{"compound": "FeNiPdPt", "space_group": "I-4m2, #119", "method": "r²SCAN", "magnetisation [T]": 1.06, "spin polarisation at Fermi level [%]": -73}